Computed values

At the r2SCAN level, Co1 Pd1 (space group Cmcm, #63) shows a volumetric mass density of 10.46 g/cc, an E_compound − E_competing phases of 50 meV/atom, a crystal binding energy relative to isolated atoms of 4.38 eV per atom and a density of states at the Fermi energy of 0.59 per eV per atom.

According to r2SCAN, Fe17 Mg6 N1 O31 Zn1 (space group P1, #1) has a B0 of 184 GPa.

At the r²SCAN+rVV10 level, Cr2 Se5 Si1 (space group P21/m, #11) shows an E_f of -0.69 eV per atom.

At the r2SCAN level, Ba1 Hf5 Sn3 (space group Cmcm, #63) shows a net magnetization of 0.00 μB per atom.

According to HSE06, Cs2RbFe2GaO6 (space group P21) has a calculated direct gap Eg^dir of 4.51 eV.

At the r2SCAN level, Cr1 Ir1 Si2 (space group P21, #4) shows a volumetric mass density of 9.78 g/cc, an E_compound − E_competing phases of 135 meV/atom, a crystal binding energy relative to isolated atoms of 5.39 eV per atom and a density of states at the Fermi energy of 0.25 per eV per atom.

According to r2SCAN, Hf1 Mo2 O5 (space group C2/c, #15) has an average volume per atom of 11.5 Å3/atom.

At the r2SCAN level, Ag4 Ba1 O3 (space group P-6c2, #188) shows a calculated direct gap Eg^dir of 1.35 eV.